Simulation summary

HSE06 run on zinc-blende ZnSe [F-43m], In on Zn's site next to N on Se's site finished: M_tot (q = 0) = 0 Bohr magnetons
r2SCAN+rVV10 with HSE06 band edges run on germanium diselenide (GeSe2) [Fdd2, No. 43], As_Ge defect, site 16b at 0.12 0.14 -0.02 finished: number of unpaired spins in charge state +1 = 0.00, number of unpaired spins in charge state 0 = 1, number of unpaired spins in charge state -1 = 0.00